DFT results

Compound, Space group, System, Method, Energy relative to the Pmm2 order with 17% unlike pairs [meV/atom]
TaMoN2, Pmm2, "Pmm2 ordered phase, 50% dissimilar pairs", PET-OMAD-S (machine-learned potential), -26.04